First-principles data

According to PET-MAD-S 1.6 (machine-learned potential), the (11-20) surface of GeC (P-6m2) (8.0 Å film) has a surface formation energy of 1.99 J/m2.
At the DFT (LDA) level, the (0 0 1) surface plane of AgV₄Te₈ (F4̄3m) (16.3 Å film) (remark: doubtful: it includes the strain energy of another functional's geometry) shows a surface formation energy of 0.52 J/m2.